Simulation summary

| Compound | System | Method | Remark | Defect transition level (+1/0) above EV of Al0.25Ga0.75N [eV] |
|---|---|---|---|---|
| interstitial H near the interface of SiO2 on the polar faces of Al0.25Ga0.75N | 2.6 Å into the Al0.25Ga0.75N from interface 2, the N face, (000-1), of Al0.25Ga0.75N against SiO2, bonded to 1 N at charge +1, bonded to 3 Al at charge -1 | TASK | one site in one model; a metastable level in HSE06; the H stays a proton, with its electrons on the stack's own atoms; the same calculation in HSE06 missed its lab check | 3.53 |